First-principles data

At the HSE06 ΔSCF on r2SCAN+rVV10 geometries level, a surface Zr atom (bonded to 6 O, and to I of the adsorbate; 1.8 Å below the adsorbate-free surface's top heavy atom; one of 2 alike) beside reacted SiH2I2 (split into SiH2 (on O and Zr), I (on Zr) and I (with no bond to the surface)) on OH-terminated m-ZrO$_{2}$($\bar{1}$11) (4.5 bridging OH nm⁻²) (areal coverage of 0.75 per square nanometer) (remark: its lab check passed, but had no case like this; its calibration, in a metal, may not carry over; other products may be lower; less sure for a transition metal in a compound) shows a core-level Zr 3d5/2 binding energy (from the vacuum level of the adsorbate-free surface, calibrated to one measured line) of 186.31 eV.